Computed values

r2SCAN+rVV10 on rescaled r2SCAN geometries run on CW (space group P6̄m2, #187), P trapped at a vacancy of W, P coordination: 3 C + 1 W, vacancy E_f included, P ref.: PH₃ with H₂ evolved, W ref.: pure element (remark: not checked against measurements) finished: heat of solution without zero-point correction = 5.57 eV, zero-point-corrected dissolution energy (zero-point term from r²SCAN) = 5.38 eV